crystal; system; theory; remark; Mg substitution energy, rocksalt MgO consumed and monoclinic HfO₂ produced [eV per Mg]; absolute value of the change in the vacuum potential jump on dopant incorporation [eV]
unsupported 6-cation-layer Hf₀.₅Zr₀.₅O₂ (101) slab cleaved from the tetragonal P42/nmc phase; indices relative to a 3.6 × 3.6 × 5.2 Å cell, Hf and Zr ordered in alternate planes, without passivation, 1 Mg_Hf and 1 O vacancy per 45 Å² cell, dopants in the slab's central layers; r2SCAN on r2SCAN+rVV10 geometries; "not checked against measurements; includes the doped film's leaving its phase"; 0.080; 0.10